DFT results

Crystal & Case & Method & Remark & Result \\
\hline
hydroxylated hexagonal La2O3(0001), with 10.0 OH per nm² & reaction O-H* + TiCl4 → O-TiCl3* + HCl (first ligand exchange), 1.20 nm² cell & r2SCAN+rVV10 & the saddle covers only part of the step & Bader charge of reacting Ti (TS) 2.08 e; Bader charge of reacting Cl (TS) -0.76 e \\
bare rutile TiO2(110) & reaction InMe3 → InMe2* + Me* (dissociative adsorption), 1.15 nm² cell & r2SCAN+rVV10 & sensitive to the slab's thickness & Bader charge of reacting Ti (TS) 2.31 e; Bader charge of reacting O (TS) -1.17 e; Bader charge of reacting In (TS) 1.32 e; Bader charge of reacting C (TS) -0.50 e \\